DFT results

Formula & Space group & Method & Remark & Result \\
\hline
CsCl-type RhMg & Pm$\bar{3}$m & PET-OMAD-S (machine-learned potential) & - & shear modulus (Hill average) 62.64 GPa; Young's modulus (Hill average) 160.4 GPa; elastic constant C11 180.0 GPa; elastic constant C12 92.38 GPa; elastic constant C44 79.58 GPa; Poisson's ratio (Hill average) 0.280 \\
Al$_2$CuNi & P4/mmm & PET-OMAD-S (machine-learned potential) & without LO-TO splitting & top optical phonon 350 cm-1 \\